1. SrEuTi$_{2}$O$_{6}$ (Fm$\bar{3}$m, no. 225): SevenNet-l3i5 (machine-learned potential) (remark: doubtful: the cell and its end members may not have kept one structure) enthalpy of mixing ΔH$_{mix}$ from the Pm$\bar{3}$m end members SrTiO$_{3}$ and EuTiO$_{3}$ -2.847 meV atom⁻¹